Computed values

At the r²SCAN+rVV10 level, the reaction [C6H6N]* + Hf(OtBu)4 → OtBu* + [C6H6N]Hf(OtBu)3 (Hf(OtBu)4 = tetrakis(tert-butoxo)hafnium) at a full inhibitor layer of aniline (bound by aniline → C6H6N* + ½ H2; 5.4 per nm²), less one molecule per cell, on bare Cu(111) (1.48 nm² cell) (remark: a surface atom is drawn up, over an unknown barrier; an inhibitor lifts off the surface, over an unknown barrier; an unconfirmed saddle) shows a q_Bader of the reacting Cu atom at the transition state of 0.75 e, a q_Bader of the reacting N atom at the transition state of -1.32 e, a q_Bader of the reacting Hf atom at the transition state of 2.59 e and a q_Bader of the reacting O atom at the transition state of -1.21 e.